First-principles data

La2Pd3Sn4Ge (P-4m2) | r²SCAN | permittivity at 633 nm (ε1): -3.2 | permittivity at 633 nm (ε2): 18